At the PBEsol level, the (100) facet of BiTb2O2 (space group I4/mmm) (thickness t = 5.8 Å) shows a density of states N(E) averaged over approximately EF ± 0.2 eV of 2.873 states/eV per atom, a spin polarisation near the Fermi level of -91.74 % and a highest spin magnetic moment among all atomic sites of 5.817 Bohr magnetons. According to r2SCAN, PtV8 (space group I4/mmm) has a density of states N(E) averaged over approximately EF ± 0.2 eV of 0.997 states/eV per atom. At the HSE06 level, Mg4Pt2Ag (space group R-3m) shows a density of states N(E) averaged over approximately EF ± 0.2 eV of 0.309 states/eV per atom. At the LDA (VWN) level, a (001)-oriented film of MnYGe (around 14 Å in thickness, indices relative to the ordered structure's axes) shows a density of states N(E) averaged over approximately EF ± 0.2 eV of 0.637 states/eV per atom, a spin polarisation near the Fermi level of -43.60 % and a highest spin magnetic moment among all atomic sites of 1.962 Bohr magnetons.